r2SCAN run on SrFeO4 [I4_1/a] finished: volume = 13.7 Å³ per atom
r²SCAN+U run on NaMn2O4 [Pmma] finished: net moment = 0.00 μB per atom
PBE run on LiMoF4 [P2/c] finished: volume = 11.2 Å³ per atom
PBE run on ThCuSn [I4_1md] (remark: metallic, and in good metals electrons carry most of the heat) finished: Debye mean of the sound speeds = 2.39 km/s, highest sound speed in any direction = 4.17 km/s, lowest sound speed in any direction = 1.98 km/s, acoustic impedance of a polycrystal = 38.0 MRayl, least lattice thermal conductivity at 300 K by Cahill's model = 0.53 W/(m K)
r2SCAN run on Fe4ZrN5 [I-4] finished: volume = 11.8 Å³ per atom
PBEsol+U+V run on CoAs2O6 [P-31m] finished: d share of the valence-band top by PBEsol+U+V = 2 %, mean U by linear response = 8.13 eV, mean V to the ligands by linear response = 1.05 eV
r2SCAN run on Mg13Ni4Sn [Immm] finished: calculated band gap = 0.00 eV
an optimally tuned hybrid with spin-orbit coupling run on Rb2LiAs7 [R3] finished: calculated band gap = 2.71 eV
HSE06 run on CsCdI3 [Fmmm] finished: calculated least direct gap = 4.38 eV, density = 2.21 g/cm³
r2SCAN run on Re2Be2C3 [P63/mmc] finished: energy of formation = 0.18 eV per atom
PBE run on Ce2RuZn4 [P4/nmm] finished: largest atomic moment = 0.91 μB, magnetisation = 0.00 T, size of the spin polarisation at Fermi level = 0.0 %, lead of parallel spins over the best other order = -5 meV per magnetic atom
PBE run on AlAsO4 [P2/c] finished: density = 5.02 g/cm³, energy above competing phases = 91 meV/atom, cohesive energy = 5.03 eV/atom [experiment: AlAsO4 (alarsite, P3121): density 3.32 g/cm³]
r2SCAN run on YMn4Ni8 [P6/mmm] finished: energy of formation = -0.24 eV per atom
r2SCAN run on MnRuGa2 [Fm-3m] finished: energy of formation = -0.28 eV per atom
a test of r²SCAN's magnetic order (no splitting calculated) run on RbCuF3 [I4/mcm] finished: mean altermagnetic splitting in HSE06 = 0.000 eV
r2SCAN run on GdAuTl [F-43m] finished: net moment = 2.61 μB per atom